{"compound": "α-cristobalite SiO₂(101) with single silanols (one OH per surface Si) at 4.9 per nm²", "system": "reaction O-H* + YCp3 → O-Y(C5H5)2* + CpH (first ligand exchange), 1.63 nm² slab cell", "method": "RPBE//r2SCAN+rVV10", "remark": "r2SCAN+rVV10 missed its lab check on barriers", "activation barrier (from the adsorbed state) [eV]": 0.66, "transition-state energy (relative to the separated reactants) [eV]": 0.78, "reverse barrier (from the adsorbed products) [eV]": 0.90, "overall barrier (largest rise from any state to a later one, desorption included) [eV]": 0.78}